DFT results

According to HLE17, tetragonal MoCs2F5 in P4/mmm ((001) in-plane biaxial strain of +1.5%) (remark: not the ground state) has a highest spin moment of any atom of 2.665 μ_B.
At the rVV10 level, trigonal Sn3Se2Te4 in P-3m1 shows a formation enthalpy of -0.2 eV/atom.
According to r2SCAN+D3(BJ), tetragonal Li2NaRbSe2 in P4mm has a formation enthalpy of -1.4 eV/atom.
At the r2SCAN-L level, BePbSb2 in I-42d (+2% biaxial strain in the (100) plane) shows a density of states N(E) averaged over approximately E_F ± 0.2 eV of 0.122 states/eV per atom, a strain-induced change in total energy of 4.665 meV/atom and an average in-plane stress (σ_xx + σ_yy)/2 (tensile > 0) of 1.242 GPa.
At the DFT-PBEsol level, orthorhombic PbAlLa2 in Amm2 shows a formation enthalpy of -0.5 eV/atom.
At the DFT-r2SCAN level, NaScBi2O6 in R3 shows a formation enthalpy of -1.9 eV/atom.
At the DFT (LDA) level, cubic AlFe2Ti in Fm-3m shows a magnetization M of 0.2 μ_B/atom. In the lab, AlFe2Ti (phase not stated) shows a saturation moment per atom of 0.0275 μB (4.2 K).
At the DFT-r2SCAN level, rhombohedral AlGaB2N4 in R3m shows a calculated minimum direct band gap of 4.071 eV.